First-principles data

Task: estimate the PBE result for ordered Ta0.5Nb0.5N (No. 187) (+1% equibiaxial strain in (0001)).
Answer: density of states N(E) averaged over approximately EF ± 0.2 eV 0.203 states/eV per atom, average band velocity magnitude at EF 4.446 10⁵ m/s, strain energy per atom 4.588 meV/atom and mean in-plane normal stress in the tension-positive convention 7.123 GPa